Computed values

NaCl(100)/KMgH$_{3}$(110), fit 2 / r2SCAN+rVV10 with HSE06 band edges / ΔE$_{v}$ (NaCl relative to KMgH$_{3}$) -1.91 eV / ΔE$_{c}$ (NaCl relative to KMgH$_{3}$) 1.16 eV
monoclinic Ga$_{2}$O$_{3}$(100)/CuCrO$_{2}$(1-102) / r2SCAN+rVV10 with HSE06 band edges / ΔE$_{v}$ (Ga$_{2}$O$_{3}$ relative to CuCrO$_{2}$) -2.27 eV / ΔE$_{c}$ (Ga$_{2}$O$_{3}$ relative to CuCrO$_{2}$) -1.37 eV
CsBr(110)/BaBiO$_{3}$(10-1) / r2SCAN+rVV10 with HSE06 band edges / ΔE$_{v}$ (CsBr relative to BaBiO$_{3}$) -1.83 eV / ΔE$_{c}$ (CsBr relative to BaBiO$_{3}$) 3.15 eV
R-3m YOF(0001) on P63/mmc WS2(0001) / r2SCAN+rVV10 with HSE06 band edges / ΔE$_{v}$ (YOF relative to WS$_{2}$) -2.23 eV / ΔE$_{c}$ (YOF relative to WS$_{2}$) 2.93 eV
tetragonal K2PtCl4(111) covered by tetragonal K2PdCl4(111) / r2SCAN+rVV10 with HSE06 band edges / ΔE$_{v}$ (K$_{2}$PdCl$_{4}$ relative to K$_{2}$PtCl$_{4}$) -0.792 eV / ΔE$_{c}$ (K$_{2}$PdCl$_{4}$ relative to K$_{2}$PtCl$_{4}$) -0.815 eV
NaLuS$_{2}$(10-14)/RuSi(110) / r2SCAN+rVV10 with HSE06 band edges / ΔE$_{v}$ (NaLuS$_{2}$ relative to RuSi) -1.73 eV / ΔE$_{c}$ (NaLuS$_{2}$ relative to RuSi) 0.820 eV
Rb$_{2}$Te(111)/tetragonal HfO$_{2}$(101) / r2SCAN+rVV10 with HSE06 band edges / ΔE$_{v}$ (Rb$_{2}$Te relative to HfO$_{2}$) 2.32 eV / ΔE$_{c}$ (Rb$_{2}$Te relative to HfO$_{2}$) -1.46 eV
hexagonal GaN(10-10)/ilmenite-type CaSnO$_{3}$(01-12) / r2SCAN+rVV10 with HSE06 band edges / ΔE$_{v}$ (GaN relative to CaSnO$_{3}$) 1.90 eV / ΔE$_{c}$ (GaN relative to CaSnO$_{3}$) 0.293 eV
cubic Rb2PtCl6(110) covered by cubic RbBr(100), fit 3 / r2SCAN+rVV10 with HSE06 band edges / ΔE$_{v}$ (RbBr relative to Rb$_{2}$PtCl$_{6}$) 1.28 eV / ΔE$_{c}$ (RbBr relative to Rb$_{2}$PtCl$_{6}$) 3.62 eV
BaSe(100)/orthorhombic BaTiO$_{3}$(100) / r2SCAN+rVV10 with HSE06 band edges / ΔE$_{v}$ (BaSe relative to BaTiO$_{3}$) 2.41 eV / ΔE$_{c}$ (BaSe relative to BaTiO$_{3}$) 1.56 eV
SrF$_{2}$(111)/InSe(0001) [P6$_{3}$/mmc], fit 2 / r2SCAN+rVV10 with HSE06 band edges / ΔE$_{v}$ (SrF$_{2}$ relative to InSe) -3.76 eV / ΔE$_{c}$ (SrF$_{2}$ relative to InSe) 4.19 eV
CaS(100)/InGaO$_{3}$(0001) / r2SCAN+rVV10 with HSE06 band edges / ΔE$_{v}$ (CaS relative to InGaO$_{3}$) 1.89 eV / ΔE$_{c}$ (CaS relative to InGaO$_{3}$) 1.98 eV
InVO$_{4}$(010)/BaAl$_{2}$Te$_{4}$(100) / r2SCAN+rVV10 with HSE06 band edges / ΔE$_{v}$ (InVO$_{4}$ relative to BaAl$_{2}$Te$_{4}$) -2.71 eV / ΔE$_{c}$ (InVO$_{4}$ relative to BaAl$_{2}$Te$_{4}$) -0.0746 eV
perovskite CaSnO$_{3}$(010)/SrZnF$_{4}$(001) / r2SCAN+rVV10 with HSE06 band edges / ΔE$_{v}$ (CaSnO$_{3}$ relative to SrZnF$_{4}$) 1.64 eV / ΔE$_{c}$ (CaSnO$_{3}$ relative to SrZnF$_{4}$) -1.81 eV
YAlO$_{3}$(100)/YFeO$_{3}$(100) / r2SCAN+rVV10 with HSE06 band edges / ΔE$_{v}$ (YAlO$_{3}$ relative to YFeO$_{3}$) -0.835 eV / ΔE$_{c}$ (YAlO$_{3}$ relative to YFeO$_{3}$) 2.89 eV
MgO(100)/CaMg$_{2}$As$_{2}$(0001), fit 2 / r2SCAN+rVV10 with HSE06 band edges / ΔE$_{v}$ (MgO relative to CaMg$_{2}$As$_{2}$) -3.48 eV / ΔE$_{c}$ (MgO relative to CaMg$_{2}$As$_{2}$) 1.37 eV
C2/c Ta2O5(100) on Pnma LaFeO3(110) / r2SCAN+rVV10 with HSE06 band edges / ΔE$_{v}$ (Ta$_{2}$O$_{5}$ relative to LaFeO$_{3}$) -0.677 eV / ΔE$_{c}$ (Ta$_{2}$O$_{5}$ relative to LaFeO$_{3}$) 0.352 eV
Ba$_{3}$SiO$_{5}$(110)/AlGaN$_{2}$(100) [wurtzite (11-20)] / r2SCAN+rVV10 with HSE06 band edges / ΔE$_{v}$ (Ba$_{3}$SiO$_{5}$ relative to AlGaN$_{2}$) -0.774 eV / ΔE$_{c}$ (Ba$_{3}$SiO$_{5}$ relative to AlGaN$_{2}$) -0.223 eV
F-43m ZnSe(110) on Fm-3m Rb2Se(110) / r2SCAN+rVV10 with HSE06 band edges / ΔE$_{v}$ (ZnSe relative to Rb$_{2}$Se) 0.257 eV / ΔE$_{c}$ (ZnSe relative to Rb$_{2}$Se) -0.0324 eV
CaO(100)/cubic ZnS(100) / r2SCAN+rVV10 with HSE06 band edges / ΔE$_{v}$ (CaO relative to ZnS) -1.16 eV / ΔE$_{c}$ (CaO relative to ZnS) 0.751 eV
WS$_{2}$(0001)/Ge$_{2}$Sb$_{2}$Te$_{5}$(0001) / r2SCAN+rVV10 with HSE06 band edges / ΔE$_{v}$ (WS$_{2}$ relative to Ge$_{2}$Sb$_{2}$Te$_{5}$) -0.770 eV / ΔE$_{c}$ (WS$_{2}$ relative to Ge$_{2}$Sb$_{2}$Te$_{5}$) 0.401 eV
Fm-3m NaBr(100) on I-4 ZnGa2Te4(001), fit 2 / r2SCAN+rVV10 with HSE06 band edges / ΔE$_{v}$ (NaBr relative to ZnGa$_{2}$Te$_{4}$) -3.07 eV / ΔE$_{c}$ (NaBr relative to ZnGa$_{2}$Te$_{4}$) 0.728 eV
Fm-3m LiF(100) on F-43m CdS(100), fit 2 / r2SCAN+rVV10 with HSE06 band edges / ΔE$_{v}$ (LiF relative to CdS) -3.96 eV / ΔE$_{c}$ (LiF relative to CdS) 5.78 eV
TiO$_{2}$(112) [I4$_{1}$/amd]/CaO(100) / r2SCAN+rVV10 with HSE06 band edges / ΔE$_{v}$ (TiO$_{2}$ relative to CaO) -2.63 eV / ΔE$_{c}$ (TiO$_{2}$ relative to CaO) -4.35 eV
F-43m CuI(110) on I-42d CuInSe2(110) / r2SCAN+rVV10 with HSE06 band edges / ΔE$_{v}$ (CuI relative to CuInSe$_{2}$) -0.0325 eV / ΔE$_{c}$ (CuI relative to CuInSe$_{2}$) 1.78 eV
CaF$_{2}$(111)/K$_{2}$PtS$_{2}$(011) / r2SCAN+rVV10 with HSE06 band edges / ΔE$_{v}$ (CaF$_{2}$ relative to K$_{2}$PtS$_{2}$) -5.30 eV / ΔE$_{c}$ (CaF$_{2}$ relative to K$_{2}$PtS$_{2}$) 1.79 eV
WO$_{3}$(001)/AgTcO$_{4}$(001) / r2SCAN+rVV10 with HSE06 band edges / ΔE$_{v}$ (WO$_{3}$ relative to AgTcO$_{4}$) -0.0224 eV / ΔE$_{c}$ (WO$_{3}$ relative to AgTcO$_{4}$) -0.875 eV
4H SiC(11-20)/hexagonal GaN(11-20), fit 2 / r2SCAN+rVV10 with HSE06 band edges / ΔE$_{v}$ (SiC relative to GaN) 0.698 eV / ΔE$_{c}$ (SiC relative to GaN) 0.640 eV
NaI(100)/InGaSb$_{2}$(001) [zincblende (100)] / r2SCAN+rVV10 with HSE06 band edges / ΔE$_{v}$ (NaI relative to InGaSb$_{2}$) -2.82 eV / ΔE$_{c}$ (NaI relative to InGaSb$_{2}$) 1.53 eV
CaS(100)/RuTe$_{2}$(100) / r2SCAN+rVV10 with HSE06 band edges / ΔE$_{v}$ (CaS relative to RuTe$_{2}$) -0.104 eV / ΔE$_{c}$ (CaS relative to RuTe$_{2}$) 2.59 eV
Ia-3 Lu2O3(110) on Fm-3m PbSe(110) / r2SCAN+rVV10 with HSE06 band edges / ΔE$_{v}$ (Lu$_{2}$O$_{3}$ relative to PbSe) -2.52 eV / ΔE$_{c}$ (Lu$_{2}$O$_{3}$ relative to PbSe) 2.89 eV
Pnma YF3(010) on P42/mnm MgF2(110) / r2SCAN+rVV10 with HSE06 band edges / ΔE$_{v}$ (YF$_{3}$ relative to MgF$_{2}$) -0.157 eV / ΔE$_{c}$ (YF$_{3}$ relative to MgF$_{2}$) 0.526 eV